DFT results

At the DFT-r2SCAN level, Ba5Zn4Al [P4/mmm] shows a L* of 83, an a* of -4, a CIELAB b* of -3 and a chroma C* of 5.